Calculated properties

| crystal | symmetry | system | method | remark | result | lab value |
|---|---|---|---|---|---|---|
| La2N2S | C2/c | - | r2SCAN+rVV10 | - | ΔH_f -1.85 eV atom⁻¹ | - |
| L10 PdZn | P4/mmm | - | phonons alone in r2SCAN, at 300 K | - | electron MFP at room temperature from r²SCAN 30.9 nm | - |
| K2GeTe4 | P21/c | gap: HSE06, wavelength: 589, thickness: 500 | r²SCAN | - | calculated Kane energy at the minimum direct band gap 0.08 eV | - |
| Ca3Se2S | Cc | - | r2SCAN+rVV10 | - | maximum directional lattice thermal conductivity at room temperature from the Boltzmann transport equation with r2SCAN 3.11 W/m·K | - |
| NiSnF4 | P-1 | - | r2SCAN+U | - | phonon mean free path at 50% cumulative lattice thermal conductivity at room temperature (BTE, r2SCAN+U) 2.8 nm; relative weight of four-phonon processes in the scattering of heat-conducting phonons at room temperature (r2SCAN+U Boltzmann transport) 23.0 % | - |
| YNiC2 | Amm2 | - | r2SCAN with the coupling to phonons | - | electronic heat capacity coefficient calculated with r2SCAN, after any correction for spin-orbit interaction 3.81 mJ/(mol K²) | - |
| K2LiGaAs2 | Cmce | - | HSE06 with spin-orbit coupling | - | calculated energy gap 1.48 eV | - |
| Bi2FeGaO6 | P1 | - | r2SCAN+U | - | phonon mean free path at 50% cumulative lattice thermal conductivity at room temperature (BTE, r2SCAN+U) 6.0 nm; relative weight of four-phonon processes in the scattering of heat-conducting phonons at room temperature (r2SCAN+U Boltzmann transport) 31.7 % | - |
| NbMnGe | P-62m | - | r²SCAN | - | modulus of rigidity 90 GPa; Young modulus 226 GPa | - |
| YPd2O4 | I41/a | - | r²SCAN | - | ΔH_f -1.81 eV atom⁻¹ | - |
| Ni2In-type CaF2(10-11) surface | - | - | r2SCAN+rVV10 | perhaps lowered by a distortion | surface formation energy 0.51 J/m² | CaF2 (phase not stated): surface energy 0.45 J/m² (78 K) |
| In2AlN3 | Cm | - | HSE06 | - | calculated energy gap 1.62 eV | - |
| BaPbTeO6 | P312 | - | r²SCAN | - | modulus of rigidity 34 GPa; Young modulus 91 GPa | - |
| Dy4AsS3 | Pm-3m | - | r2SCAN with the coupling to phonons | - | electronic heat capacity coefficient calculated with r2SCAN, after any correction for spin-orbit interaction 10.33 mJ/(mol K²) | - |
| MnAu5(0 1 0) surface | Pmmn | - | r²SCAN | - | work function Φ 4.86 eV | - |
| Co3Si | P63/mmc | - | LDA | - | atomic volume 9.8 Å3/atom | - |